Computed values

C12H9CdN3O4 (P-1, No. 2); r2SCAN + spin-orbit coupling; valence-band spin splitting: 0.00 meV; α (VB spin splitting): 0.00 eV Å; magnitude of the conduction-band spin splitting: 0.00 meV; spin-splitting coefficient α_CB: 0.00 eV Å
ZnAt2 (P42/nmc, No. 137); r2SCAN + spin-orbit coupling; valence-band spin splitting: 0.00 meV; α (VB spin splitting): 0.00 eV Å; magnitude of the conduction-band spin splitting: 0.00 meV; spin-splitting coefficient α_CB: 0.00 eV Å
Zr6CCl14 (Cmce); r2SCAN + spin-orbit coupling; valence-band spin splitting: 0.00 meV; α (VB spin splitting): 0.00 eV Å; magnitude of the conduction-band spin splitting: 0.00 meV; spin-splitting coefficient α_CB: 0.00 eV Å
LiBaGaF6 (P312, No. 149); r2SCAN + spin-orbit coupling; valence-band spin splitting: 30 meV; magnitude of the conduction-band spin splitting: 0.00 meV
C2H8Cl2N4O2Zn (P-1, No. 2); r2SCAN + spin-orbit coupling; valence-band spin splitting: 0.00 meV; α (VB spin splitting): 0.00 eV Å; magnitude of the conduction-band spin splitting: 0.00 meV; spin-splitting coefficient α_CB: 0.00 eV Å
CaHfO3 (calcium hafnium oxide) (Imma, No. 74); r2SCAN + spin-orbit coupling; valence-band spin splitting: 0.00 meV; α (VB spin splitting): 0.00 eV Å; magnitude of the conduction-band spin splitting: 0.00 meV; spin-splitting coefficient α_CB: 0.00 eV Å
Li2BeBr4 (I-42m, No. 121); r2SCAN + spin-orbit coupling; valence-band spin splitting: 5 meV; α (VB spin splitting): 0.11 eV Å; magnitude of the conduction-band spin splitting: 0.00 meV
C7H7N3O2 (Pc, No. 7); r2SCAN + spin-orbit coupling; valence-band spin splitting: 0.00 meV; magnitude of the conduction-band spin splitting: 0.00 meV